Task: estimate the DFT-PBEsol result for a Ta substitutional on Sc (Ta_Sc) in LaScNi4 (space group F-43m) (1-in-4 replacement).
Answer: ΔE_sub 2.00 eV